When the (100) surface of RuO2 [C2/m] (6.9 Å film) is calculated with PBEsol, the density of states within about 0.2 eV of the Fermi level is 0.704 states/eV per atom. When the (10-10) surface of Sc3As2S [P-3m1] (13.1 Å film) is calculated with PBEsol, the density of states within about 0.2 eV of the Fermi level is 0.633 states/eV per atom. When CaAuAgIn [No. 216] is calculated with HSE06, the density of states within about 0.2 eV of the Fermi level is 0.340 states/eV per atom and the mean Fermi velocity is 10.12 10⁵ m/s. We ran r2SCAN on Fe<sub>3</sub>Co<sub>2</sub>Ni [No. 156] (remark: not the ground state) and found that its density of states within about 0.2 eV of the Fermi level is 0.846 states/eV per atom, its spin polarisation near the Fermi level is -69.12 % and its largest spin moment on one atom is 2.988 μB. When the (100) surface of PdGeBi [C2/m] (17.5 Å film) is calculated with r2SCAN, the density of states within about 0.2 eV of the Fermi level is 0.366 states/eV per atom. We ran r2SCAN on a (100)-oriented SrCuGaN surface [No. 129] (15.0 Å film) and found that its density of states within about 0.2 eV of the Fermi level is 0.322 states/eV per atom. We ran HSE06 on a (101)-oriented Nb<sub>4</sub>NiP surface [No. 124] (3.8 Å film) and found that its density of states within about 0.2 eV of the Fermi level is 0.672 states/eV per atom. We ran LDA on a (111)-oriented Pd surface [No. 225] (17.9 Å film) and found that its density of states within about 0.2 eV of the Fermi level is 2.306 states/eV per atom. We ran MS0 on a film, in (110) orientation, of Nb<sub>2</sub>WMo (about 9 Å thick) and found that its density of states within about 0.2 eV of the Fermi level is 0.871 states/eV per atom. We ran optB88-vdW on a (110)-oriented W<sub>3</sub>GeSi<sub>5</sub> surface [No. 107] (6.8 Å film) and found that its density of states within about 0.2 eV of the Fermi level is 0.666 states/eV per atom. When a (010)-oriented Ti<sub>5</sub>Nb surface [No. 38] (6.5 Å film) is calculated with PBEsol, the density of states within about 0.2 eV of the Fermi level is 1.569 states/eV per atom. We ran r2SCAN+SOC on a (11-20)-oriented Sc<sub>4</sub>Ir<sub>2</sub>Si surface [No. 166] (11.3 Å film) and found that its density of states within about 0.2 eV of the Fermi level is 0.590 states/eV per atom. When IrO<sub>2</sub> [No. 136] is calculated with EV93, the density of states within about 0.2 eV of the Fermi level is 0.500 states/eV per atom. We ran HSE06 on the (010) surface of Ti5Ge [Cmmm] (6.4 Å film) and found that its density of states within about 0.2 eV of the Fermi level is 1.613 states/eV per atom. We ran vdW-DF3-opt2 on a film, in (010) orientation, of Hf<sub>2</sub>S<sub>3</sub> (about 11 Å thick, with O for the outermost S) and found that its density of states within about 0.2 eV of the Fermi level is 0.428 states/eV per atom. When a (110)-oriented ZrIrCuAl surface [No. 216] (6.6 Å film) is calculated with LDA, the density of states within about 0.2 eV of the Fermi level is 0.625 states/eV per atom. We ran vdW-DF2 on the (10-11) surface of hcp Ni [P63/mmc] (7.5 Å film) and found that its density of states within about 0.2 eV of the Fermi level is 2.199 states/eV per atom, its spin polarisation near the Fermi level is -85.21 % and its largest spin moment on one atom is 0.708 μB. When a (110)-oriented Ta<sub>5</sub>Mn<sub>4</sub>Fe surface [No. 123] (6.4 Å film) is calculated with HISS (remark: doubtful: the cells may be in different spin or electronic states, so their differences needn't come from the stated change), the density of states within about 0.2 eV of the Fermi level is 0.441 states/eV per atom and the spin polarisation near the Fermi level is -22.63 %. When a (110)-oriented RuAl<sub>8</sub> surface [No. 139] (11.9 Å film) is calculated with LDA, the density of states within about 0.2 eV of the Fermi level is 0.479 states/eV per atom. We ran PBEsol on a (10-11)-oriented Fe<sub>5</sub>Co<sub>2</sub> surface [No. 166] (10.1 Å film) and found that its density of states within about 0.2 eV of the Fermi level is 0.706 states/eV per atom, its spin polarisation near the Fermi level is -38.60 % and its largest spin moment on one atom is 2.876 μB. When CrNi<sub>2</sub> [No. 139] is calculated with HISS, the density of states within about 0.2 eV of the Fermi level is 0.616 states/eV per atom and the mean Fermi velocity is 4.810 10⁵ m/s. When a (110)-oriented Co<sub>2</sub>GaAl surface [No. 225] (8.0 Å film) is calculated with r2SCAN, the density of states within about 0.2 eV of the Fermi level is 0.637 states/eV per atom. When a (10-11)-oriented Mg<sub>6</sub>Pt<sub>2</sub>Ag surface [No. 164] (3.6 Å film) is calculated with HSE06 (remark: doubtful), the density of states within about 0.2 eV of the Fermi level is 0.273 states/eV per atom. We ran PBEsol on a film, in (110) orientation, of YAuCuIn (about 10 Å thick, with Ag for the outermost Au) and found that its density of states within about 0.2 eV of the Fermi level is 0.640 states/eV per atom. We ran HSE12s on Ba<sub>2</sub>CuN<sub>2</sub> [No. 139] and found that its density of states within about 0.2 eV of the Fermi level is 0.623 states/eV per atom. We ran PBEsol on a film, in (110) orientation, of MgHfZrAg (about 9 Å thick, with Au for the outermost Ag) and found that its density of states within about 0.2 eV of the Fermi level is 0.890 states/eV per atom. We ran PBEsol on a (110)-oriented full-Heusler Ni<sub>2</sub>MnSn surface (4.2 Å film) and found that its density of states within about 0.2 eV of the Fermi level is 0.788 states/eV per atom, its spin polarisation near the Fermi level is -18.49 % and its largest spin moment on one atom is 3.691 μB. When a film, in (110) orientation, of La<sub>2</sub>AuGe (about 10 Å thick (on the ordered crystal's own axes), with Y for the outermost La) is calculated with r2SCAN, the density of states within about 0.2 eV of the Fermi level is 0.922 states/eV per atom. We ran r2SCAN on PdAg<sub>5</sub>Sn<sub>2</sub> [No. 156] and found that its density of states within about 0.2 eV of the Fermi level is 0.314 states/eV per atom. We ran LDA on a (110)-oriented Si<sub>4</sub>C surface [No. 141] (9.9 Å film) and found that its density of states within about 0.2 eV of the Fermi level is 0.215 states/eV per atom. When a (100)-oriented SrNi<sub>2</sub>Si surface [No. 59] (6.0 Å film) is calculated with PBEsol, the density of states within about 0.2 eV of the Fermi level is 0.646 states/eV per atom. When a (010)-oriented Ru<sub>3</sub>Pt<sub>2</sub>Ag surface [No. 8] (8.1 Å film) is calculated with HSE06, the density of states within about 0.2 eV of the Fermi level is 0.805 states/eV per atom.